Task: estimate the r²SCAN result for MgZnS2 (space group P3m1) (+1.2% biaxial strain in the (0001) plane).
Answer: theoretical bandgap energy 2.96 eV

Task: estimate the GGA-PBEsol result for Hg₄SeTe₃ (space group I4̄2m, no. 121).
Answer: frequency of the lowest Γ-point optical mode (negative values denote imaginary frequencies) 18.17 cm^-1